We ran HSE06 ΔSCF on r2SCAN+rVV10 geometries on a C atom (in C6H15HfO3; bonded to 3 H and C; one of 3 alike) of the adsorbed product of the step O-H* + Hf(OEt)4 → O-Hf(OEt)3* + EtOH on α-cristobalite SiO2(101) with 4.9 single silanols per nm² (coverage 0.61 per nm²) (remark: its lab check passed, but had no case like this; the product may have lower forms) and found that its C 1s XPS binding energy referred to the vacuum level of the surface before adsorption and calibrated to a single measured peak is 290.01 eV.
When a C atom (bonded to 3 H and C) of intact adsorbed EtCOOH on bare Ru(0001) (coverage 0.99 per nm²) is calculated with RPBE ΔSCF on r2SCAN+rVV10 geometries (remark: its lab check passed, but had no case like this; the hole is probably overscreened in this small cell), the binding energy Eb of the carbon 1s level with respect to the Fermi energy after calibration to one experimental line is 285.54 eV.